compound	space group	theory	bandgap calculated with spin–orbit coupling (SOC) [eV]
ZrRuRhPt	Pmmm	r²SCAN	0.00
Sr4Ge2Bi5	P2/m	r2SCAN+rVV10	0.00
WBe12	I4/mmm	r²SCAN	0.00
Nb3Te2	P21/m	r²SCAN	0.00
Ag2Au4Sn	Cmmm	r²SCAN	0.00
Hf3Rh2CuZn3	P-62m	r²SCAN	0.00
TaCu4Au5	P4/mmm	r²SCAN	0.00
Cu2PtSe4	Imma	HSE	0.00
CaY2Te3	Immm	HSE	0.00
Li4Pu3AsS8	R-3m	r²SCAN	0.59
BaRuIrB2	I-4m2	r²SCAN	0.00
Zr2IrAu	P4/mmm	r²SCAN	0.00